Simulation summary

| Crystal | Symmetry | System | Method | Result |
|---|---|---|---|---|
| Ti2Ta2NbRu5 | P4/mmm | Ag substituting for Ru (13-fold site), 1 in 20 | DFT (PBEsol) | DOS within ~0.4 eV of EF 0.618 states/eV per atom |
| Al3LaO6 | #15 | - | PBEsol+D3(BJ) | calculated smallest valence-to-conduction band gap at the same k-point 4.036 eV |